First-principles data

rev-vdW-DF2 predicts that CdSn3O4 (P4mm) has a m_e* of 0.95 mₑ.